DFT results

4H-silicon carbide, Cu_i center, in the lowest-energy configuration along its migration path / DFT (r2SCAN) (remark: a rival form or path lies close; not checked against measurements) / V_rel (q = +1, EF = VBM): 10.3 Å3 / relaxation volume (charge state +1, electron reservoir at the CBM): 10.6 Å3